Computed values

## BiCoO3 [P4mm], at 5 GPa
PET-MAD-S 1.6 (machine-learned potential) results
volume: 11 Å³/atom